Computed values

compound  space group  method  result
monoclinic Ca3(SeO3)2Cl2  C2, monoclinic  r²SCAN  average Bader volume of Ca 12.4 Å3; average Bader volume of Se 15.3 Å3; average Bader volume of Cl 31.2 Å3; average Bader volume of O 14.6 Å3
triclinic C18H12F4  P-1, triclinic  r2SCAN+rVV10  average Bader volume of C 10.3 Å3; average Bader volume of H 6.7 Å3; average Bader volume of F 15.8 Å3
orthorhombic VCrNiPt  Pmmm, orthorhombic  r²SCAN  average Bader volume of V 9.9 Å3; average Bader volume of Cr 10.6 Å3; average Bader volume of Ni 12.3 Å3; average Bader volume of Pt 19.4 Å3
tetragonal HfVSn  P4/nmm, tetragonal  r²SCAN  average Bader volume of Hf 17.1 Å3; average Bader volume of V 14.1 Å3; average Bader volume of Sn 27.3 Å3
tetragonal Zr2Pd2Bi  P4/mbm, tetragonal  r²SCAN  average Bader volume of Zr 15.0 Å3; average Bader volume of Pd 21.9 Å3; average Bader volume of Bi 27.3 Å3
monoclinic Ni2ZnP2  C2/m, monoclinic  r²SCAN  average Bader volume of Ni 11.1 Å3; average Bader volume of Zn 12.6 Å3; average Bader volume of P 15.0 Å3
K6AuI5  C2/m  r2SCAN+rVV10  average Bader volume of K 22.7 Å3; average Bader volume of Au 55.4 Å3; average Bader volume of I 62.0 Å3
rhombohedral V2W3Cr2  R-3m, rhombohedral  r²SCAN  average Bader volume of V 10.3 Å3; average Bader volume of W 17.8 Å3; average Bader volume of Cr 11.9 Å3
orthorhombic Nb3Ag  Cmmm, orthorhombic  r²SCAN  average Bader volume of Nb 17.4 Å3; average Bader volume of Ag 18.9 Å3
triclinic C30H35N3O4  P1, triclinic  r2SCAN+rVV10  average Bader volume of C 9.2 Å3; average Bader volume of H 6.3 Å3; average Bader volume of O 14.6 Å3; average Bader volume of N 13.0 Å3
LiAgSe  Pmn21  r²SCAN  average Bader volume of Li 3.7 Å3; average Bader volume of Ag 22.2 Å3; average Bader volume of Se 34.4 Å3
orthorhombic LaNiAg2  Cmcm, orthorhombic  r²SCAN  average Bader volume of La 21.9 Å3; average Bader volume of Ni 15.3 Å3; average Bader volume of Ag 21.4 Å3
cubic AgGaCr4Se8  F-43m, cubic  r²SCAN  average Bader volume of Ag 22.3 Å3; average Bader volume of Ga 15.8 Å3; average Bader volume of Cr 10.9 Å3; average Bader volume of Se 27.5 Å3
tetragonal Pd9InSn2  P4/mmm, tetragonal  r²SCAN  average Bader volume of Pd 16.3 Å3; average Bader volume of In 14.7 Å3; average Bader volume of Sn 15.4 Å3
tetragonal Sr2Ga5Ge3  P-4m2, tetragonal  r²SCAN  average Bader volume of Sr 19.8 Å3; average Bader volume of Ga 21.5 Å3; average Bader volume of Ge 23.4 Å3
triclinic KNp3O9  P1, triclinic  r2SCAN+U  average Bader volume of K 22.3 Å3; average Bader volume of Np 14.8 Å3; average Bader volume of O 17.0 Å3
beta-ZnB4O7  -  r²SCAN  average Bader volume of Zn 9.1 Å3; average Bader volume of B 1.2 Å3; average Bader volume of O 11.0 Å3
trigonal ZrTi3As2P2  P3m1, trigonal  r²SCAN  average Bader volume of Zr 13.7 Å3; average Bader volume of Ti 10.0 Å3; average Bader volume of As 24.4 Å3; average Bader volume of P 21.9 Å3
rhombohedral BaMg2Au4Zn  R-3m, rhombohedral  r²SCAN  average Bader volume of Ba 28.4 Å3; average Bader volume of Mg 6.3 Å3; average Bader volume of Au 30.1 Å3; average Bader volume of Zn 12.3 Å3
orthorhombic Rh5Pd  Cmmm, orthorhombic  r²SCAN  average Bader volume of Rh 13.9 Å3; average Bader volume of Pd 14.0 Å3
orthorhombic Sc5In2Bi2  Cmce, orthorhombic  r2SCAN+rVV10  average Bader volume of Sc 13.4 Å3; average Bader volume of In 35.2 Å3; average Bader volume of Bi 42.0 Å3
monoclinic C11H16NO5P  P2_1, monoclinic  r2SCAN+rVV10  average Bader volume of C 9.6 Å3; average Bader volume of H 5.2 Å3; average Bader volume of P 3.5 Å3; average Bader volume of O 17.8 Å3; average Bader volume of N 12.5 Å3
orthorhombic Rb2Zn3S4  Ibam, orthorhombic  r²SCAN  average Bader volume of Rb 27.1 Å3; average Bader volume of Zn 13.2 Å3; average Bader volume of S 30.6 Å3
tetragonal FrAuBr3  I4/mmm, tetragonal  r2SCAN+rVV10  average Bader volume of Fr 43.1 Å3; average Bader volume of Au 21.5 Å3; average Bader volume of Br 34.9 Å3
MgMn5FeO12  P1  r2SCAN+U+rVV10  average Bader volume of Mg 4.9 Å3; average Bader volume of Mn 7.0 Å3; average Bader volume of Fe 7.7 Å3; average Bader volume of O 13.0 Å3
Zr2CuN  Cmcm  r²SCAN  average Bader volume of Zr 14.4 Å3; average Bader volume of Cu 18.9 Å3; average Bader volume of N 12.2 Å3
monoclinic Ba2SmUS6  P2_1/c, monoclinic  r2SCAN+rVV10  average Bader volume of Ba 27.4 Å3; average Bader volume of Sm 17.5 Å3; average Bader volume of U 18.1 Å3; average Bader volume of S 31.3 Å3
monoclinic K3Rh2IrSe6  C2/m, monoclinic  r²SCAN  average Bader volume of K 20.7 Å3; average Bader volume of Rh 16.6 Å3; average Bader volume of Ir 18.7 Å3; average Bader volume of Se 26.7 Å3
monoclinic Ti2(PO4)2(SO4)  Cc, monoclinic  r²SCAN  average Bader volume of Ti 6.8 Å3; average Bader volume of P 2.8 Å3; average Bader volume of S 3.4 Å3; average Bader volume of O 15.9 Å3
C13H8Br2INO  P-1  r2SCAN+rVV10  average Bader volume of C 9.8 Å3; average Bader volume of H 6.0 Å3; average Bader volume of O 16.8 Å3; average Bader volume of N 14.1 Å3; average Bader volume of I 45.3 Å3; average Bader volume of Br 35.4 Å3
CaCuGe  P-6m2  r²SCAN  average Bader volume of Ca 13.6 Å3; average Bader volume of Cu 19.6 Å3; average Bader volume of Ge 26.6 Å3
tetragonal PaUO4  I4_1/amd, tetragonal  r2SCAN+U  average Bader volume of Pa 15.6 Å3; average Bader volume of U 17.1 Å3; average Bader volume of O 12.4 Å3